DFT results

Compound  Theory  Remark  Formation energy relative to BH3(g) and H2(g) [eV]
B2 adsorbed on the Al/Ir-terminated IrAl(110) surface  RPBE//rev-vdW-DF2  the same calculation in rev-vdW-DF2 missed its lab check  -0.62